DFT results

r2SCAN predicts that Cu4BeSe4 in P-42m has a cell volume per atom of 17.9 Å^3/atom.

rev-vdW-DF2 gives K2ZrS3 in P21/m a cell volume per atom of 25.0 Å^3/atom.

When MgSe (phase not stated) is measured, the formation enthalpy is -272.9 kJ/mol. r2SCANh predicts that B3 magnesium selenide has a formation enthalpy of -1.51 eV atom⁻¹.

r2SCAN+U predicts that Li2Mn3F12 in P312 has a formation enthalpy of -2.81 eV atom⁻¹.

r2SCAN predicts that Li2Th2Co15 in R-3m has a cell volume per atom of 13.2 Å^3/atom.

r2SCAN predicts that YIrSn in Pnma has a formation enthalpy of -0.91 eV atom⁻¹.

HSE06 predicts that Cs2MgMnF6 in P4/mmm has a decrease in HSE06 Eg on switching to the FM configuration of 0.92 eV and a HSE06 energy gap of the FM spin configuration of 5.66 eV.

r2SCAN predicts that LaRh4Sb12 in Im-3 has a magnetic moment per atom of 0.00 Bohr magnetons per atom.

PBE predicts that Sc2TiPt5 in I4/mmm has a largest site-resolved magnetic moment of 0.87 μ_B, a magnetization of 0.14 T, a Fermi-level spin polarization magnitude of 44 % and a lowest energy among non-FM spin configurations, referenced to FM of 24 meV per magnetic atom.

an independent-particle absorption spectrum (r2SCAN+rVV10, shifted to HSE06's gap) gives RbLa2CuS6 in C2/m (gap: HSE06, wavelength: 589, thickness: 500) a theoretical absorption onset offset E_onset − Eg of 0.18 eV, a difference in optical absorption threshold between polarizations of 0.93 eV, an absorption coefficient at 589 nm of 2.82 per μm, a theoretical maximum solar cell efficiency for a film 500 nm thick of 23.6 %, a real part of the complex refractive index at 589 nm of 2.52 and a birefringence (λ = 589 nm) of 0.587.

r2SCAN predicts that CoFeVO4 in Imma has a largest site-resolved magnetic moment of 3.52 μ_B, a magnetization of 0.00 T and a lowest energy among non-FM spin configurations, referenced to FM of -207 meV per magnetic atom.

Measurements on AgSbS2 (C2/c) find a band gap of 1.7 eV (miargyrite). HSE06 gives alpha-AgSbS2 in C2/c a theoretical energy band gap of 1.99 eV.

r2SCAN predicts that Sc4NiSb4 in Immm has a formation enthalpy of -1.03 eV atom⁻¹.

In the lab, Li2GeO3 (Cmc21) shows a density of 3.53 g/cm³ (294 K). PBEsol predicts that lithium metagermanate (Li2GeO3) in P21/c has a theoretical density of 3.36 g/cm³.

r2SCAN+rVV10 gives Cs2KBiBr6 in C2/m a theoretical minimum direct band gap of 3.88 eV.

r2SCAN predicts that Mg2MnPt3 in P4/mmm has a shear modulus of 71 GPa and an elastic modulus of 184 GPa.

r2SCAN+U predicts that FeS2O6F2 in C2 has a formation enthalpy of -1.68 eV atom⁻¹.

PBE gives 1T-lithium vanadium disulfide a largest site-resolved magnetic moment of 1.42 μ_B, a magnetization of 0.00 T and a Fermi-level spin polarization magnitude of 0.0 %.

r2SCAN predicts that Sr2ZnUO6 in P21/c has a formation enthalpy of -3.01 eV atom⁻¹.

HSE06+D3 predicts that Na2LaBiTe4 in P2/m has a theoretical energy band gap of 1.80 eV.

r2SCAN+rVV10 predicts that PbMnI4 in P2/m has a magnetic moment per atom of 0.00 Bohr magnetons per atom.

r2SCAN+rVV10 predicts that olivine iron(III) phosphate has a magnetic moment per atom of 0.00 Bohr magnetons per atom.

r2SCAN predicts that Li3Fe5O12 in R3 has a theoretical density of 4.49 g/cm³ and an E_coh per atom of 4.69 eV atom⁻¹.

Experiment gives NdTe (Fm-3m) a formation enthalpy of -72 kcal/mol (298 K). r2SCAN gives NaCl-type neodymium monotelluride a formation enthalpy of -1.68 eV atom⁻¹.